Calculations on Na₂Hf₂O₅ (space group No. 12) with DFT (r2SCAN) yield an average nearest-neighbor distance at the 5-coordinate Hf site of 2.039 Å.